First-principles data

* InGaZnO4 in the amorphous phase, Zn atom (neighbours O at 1.96, 2.00 and 2.03 Å; H at 1.57 Å; nearest metal Zn at 2.72 Å; 1.57 Å from the defect) at an O vacancy holding one H (charge +1; as H on metal; the missing O was bonded to 1 In, 1 Ga and 2 Zn; nearest metals Ga at 2.0 Å, Zn at 2.2 Å, Zn at 2.4 Å, In at 3.0 Å and Ga at 3.1 Å): HSE06 ΔSCF on r²SCAN geometries (remark: not checked against measurements; a learned potential made the glass; without the cell's charged background, about 0.2 eV higher per unit of positive charge) Zn 2p core-level shift (CLS) from the mean Zn binding energy in the pristine film 0.09 eV